Calculated properties

- monoclinic La3Au4In2 (space group No. 12): r2SCAN width of the energy range where the principal components of Re ε differ in sign 0.00 eV, mean imaginary dielectric constant ε₂ due to interband transitions at wavelengths of 800 to 2500 nm 40
- orthorhombic Mg5TiPt6 (space group No. 71): r2SCAN imaginary part of the interband dielectric function at 0.5 eV 44, imaginary part of the interband dielectric function at 0.75 eV 48, imaginary part of the interband dielectric function at 1 eV 44, imaginary part of the interband dielectric function at 1.25 eV 39, imaginary part of the interband dielectric function at 1.5 eV 33, imaginary part of the interband dielectric function at 2 eV 22